Computed values

HSE06 ΔSCF on r2SCAN geometries predicts that Sb at the Ga position in CuAu-type In0.5Ga0.5As (In and Ga in alternate (001) planes (the real alloy is mostly random), charge +2, atom: As with 1 Ga at 2.53 Å, 1 Sb at 2.63 Å and 2 In at 2.67 Å, 2.6 Å from the defect) (remark: such values missed their lab check; one k-point can split like atoms by about 0.3 eV) has an As 3d core-level shift relative to the perfect crystal of 0.98 eV.
HSE06 ΔSCF on r2SCAN geometries predicts that a vacancy of As next to a vacancy of Ga in zinc-blende GaAs (space group F-43m) (charge 0, atom: As with 3 Ga at 2.41 to 2.44 Å, 2.2 Å from the defect) (remark: such values missed their lab check; one k-point can split like atoms by about 0.3 eV) has an As 3d core-level shift relative to the perfect crystal of -0.77 eV.